SrIn2P2(11-20) slab in R-3m, 8.2 Å thick film by DFT-PBEsol => CBM depth below vacuum 3.11 eV